According to HSE06, InKO2 [Pna21, No. 33] has a magnetization M of 0.00 μ_B/atom.

According to r2SCAN+rVV10, ZnRbSb [P4/nmm, No. 129] has a magnetization M of 0.00 μ_B/atom.

At the HSE06 level, TaZnMgN3 [Cc, No. 9] shows a magnetization M of 0.00 μ_B/atom.

At the r2SCAN+U level, TaTiFeO6 [Ima2, No. 46] shows a magnetization M of 0.00 μ_B/atom.

According to r²SCAN, Al3LiON3H [C2/m, No. 12] has a magnetization M of 0.00 μ_B/atom.

At the r2SCANh level, NaAcMg4Zn12N12 [P312] shows a magnetization M of 0.00 μ_B/atom.

According to r2SCAN+rVV10, fluorite-type barium dichloride has a magnetization M of 0.00 μ_B/atom.

At the r2SCAN+rVV10 level, MoBi12Sb11Te35S [P1, No. 1] (remark: the magnetic order is undecided) shows a magnetization M of 0.05 μ_B/atom.

At the r2SCANh level, Ta16PtCa7O48 [I4/mmm, No. 139] shows a magnetization M of 0.00 μ_B/atom.

According to r²SCAN, NiTaB [Cmcm, No. 63] has a magnetization M of 0.00 μ_B/atom.

At the HSE06 level, Ba3Al4O9 [P6322] shows a magnetization M of 0.00 μ_B/atom.

At the r2SCAN+D4 level, boron monoselenide [Cmc21, No. 36] shows a magnetization M of 0.00 μ_B/atom.

At the r²SCAN level, Pb2Cu5Hf8 [P42/mnm, No. 136] (remark: the magnetic order is undecided) shows a magnetization M of 0.07 μ_B/atom.

At the HSEsol level, Ba3Ge4Te [I4/mcm, No. 140] shows a magnetization M of 0.00 μ_B/atom.

According to r²SCAN, Pt7W [Fm-3m, No. 225] has a magnetization M of 0.00 μ_B/atom.

According to r²SCAN, GdCeSb2 [R-3m, No. 166] (remark: the magnetic order is undecided) has a magnetization M of 0.00 μ_B/atom.

At the r²SCAN level, ZnHgGe2O6 [C2/c, No. 15] shows a magnetization M of 0.00 μ_B/atom.

At the HSEsol level, B2SeS [R3m, No. 160] shows a magnetization M of 0.00 μ_B/atom.

According to r2SCAN+rVV10, Sn8Sr8K8HCl39 [P1, No. 1] has a magnetization M of 0.00 μ_B/atom.

At the HSEsol level, Zn2La2SbAsO2 [P2/m, No. 10] shows a magnetization M of 0.00 μ_B/atom.

According to r2SCAN+U, Cr2CuKO4 [P-3m1, No. 164] has a magnetization M of 0.00 μ_B/atom.

At the r2SCAN+rVV10 level, Be2La3B4 [P-3m1, No. 164] shows a magnetization M of 0.00 μ_B/atom.

At the r²SCAN level, NaLaGd6Zr2N10 [P-6m2] (remark: the magnetic order is undecided) shows a magnetization M of 2.10 μ_B/atom.

At the r2SCAN+rVV10 level, SrTh2SiBiSb [P3m1, No. 156] shows a magnetization M of 0.00 μ_B/atom.

At the r²SCAN level, IrNiSi [F-43m, No. 216] shows a magnetization M of 0.00 μ_B/atom.

According to r²SCAN, CaMg(O2)2 [C2] has a magnetization M of 0.00 μ_B/atom.

According to rev-vdW-DF2, Hf2CCl2 [R-3m] has a magnetization M of 0.00 μ_B/atom.

According to r²SCAN, OsRe3ScHo [P63mc, No. 186] (remark: 4f moments left out) has a magnetization M of 0.00 μ_B/atom.

According to r²SCAN, Sn4Co3Sc9 [Pm-3m, No. 221] has a magnetization M of 0.06 μ_B/atom.

At the r²SCAN level, YPd2In [I4/mmm] shows a magnetization M of 0.00 μ_B/atom.

According to r²SCAN, Pt3Li2B [P4332, No. 212] has a magnetization M of 0.00 μ_B/atom.

At the r2SCAN+D4 level, Lu2Ge2Se5 [P-3m1, No. 164] shows a magnetization M of 0.00 μ_B/atom.